crystal	space group	functional	cell volume per atom [Å³ per atom]
Ge4Mo3U2	P21/c	r2SCAN	18.0
HO6V3	Cm	HSE06	9.2